First-principles data

Si dangling bond (backed by three Si) with added H near the interface of SiO2 on Si0.75Ge0.25(001) strained to Si, in the Si0.75Ge0.25, 0.8 Å away from interface 2 by HISS (remark: one site in one model; shallow levels aren't counted; a lower structure may be missing) → stable charge from the valence band maximum to the conduction band minimum of Si0.75Ge0.25 0.00 e